Computed values

Formula; Space group; System; Theory; Remark; Isotropic HFCC for lanthanum-139 [MHz]; Lanthanum-139 axial hyperfine parameter b (with A∥ = a + 2b) [MHz]
hexagonal La2O3; P-3m1; Al on La's site next to interstitial H, charge 0, spin 1/2, about C1 symmetry, nucleus: La with 7 O at 2.41 to 2.99 Å, 3.8 Å from the atom with the most spin; DFT-HSE06; "this charge is never the stable one; the cell is far too small for this state; the isotropic part lacks core polarization"; 30.2; 9.91
monoclinic hafnia; -; La_Hf-N_O pair, charge -1, spin 1/2, on the O site with 4 Hf at a mean 2.20 Å, about C1 symmetry, nucleus: La with 6 O at 2.23 to 2.44 Å and 1 N at 2.42 Å, part of the defect, 2.42 Å from the atom with the most spin; PBEsol on HSE06 geometries; "this charge is never the stable one; the isotropic part lacks core polarization"; 91.9; 83.0